Simulation summary

With r2SCAN+rVV10//rev-vdW-DF2, we obtain for the elementary step CHCHCH* + O* → CHCHC* + OH* on Rh(100) (remark: the same calculation in rev-vdW-DF2 missed its lab check) an activation barrier from the separately adsorbed reactants of 0.87 eV.